First-principles data

| Compound | Symmetry | Case | Functional | Remark | Result | observed |
|---|---|---|---|---|---|---|
| MoWS2Se2 | - | sheet | PBEsol+SOC | - | computed Eg 1.3 eV | - |
| PtMg2 | Fm-3m | - | revPBE | without LO-TO splitting | ω_max(Γ) 263 1/cm | - |
| TiSiO4 | P-421m, No. 113 | - | PBE | - | hole eff. mass (directional harmonic avg.) 2.012 m0 | - |
| HgPdPb2O4 | P4/mmm, No. 123 | - | PBEsol | - | calculated density 9.180 g/cm^3; ⟨dNN⟩ 2.144 angstrom; cell parameter a 3.924 angstrom; unit-cell parameter c 9.227 angstrom; mean bond length between the Pb site and its 8 nearest neighbours 2.775 angstrom | - |
| Cu2CsCl3 | Cmcm, No. 63 | +1.5% biaxial strain in the (001) plane | PBEsol | - | me* 0.40 m0 | - |
| Al2PAs | R3m, No. 160 | - | PBE+D4 | without LO-TO splitting | ω_max(Γ) 425 1/cm | - |
| zinc-blende AlSb | - | - | PBE | doubtful | mean electronic dielectric constant ε∞ 12.16 | electronic permittivity = 10.24 (cubic) |
| FeHfSr2O6 | Fm-3m, No. 225 | no spin | revPBE | - | relative energy vs. the run started from ferromagnetic order 599.0 meV per Fe atom | - |
| Ge2ZrTiO6 | I4mm, No. 107 | at 15 GPa | HSE06 | - | computed Eg 2.3 eV | - |
| Pb2Cs2ClBr5 | Fmm2, No. 42 | - | LDA | - | enthalpy of formation -1.6 eV per atom | - |
| BaMg2Pb | P4/mmm | - | PBEsol | - | lowest zone-centre optic mode frequency (negative when imaginary) 53.67 1/cm | - |
| PbY3C | Pm-3m, No. 221 | - | SCAN | - | cell volume per atom 24 Å3/atom | - |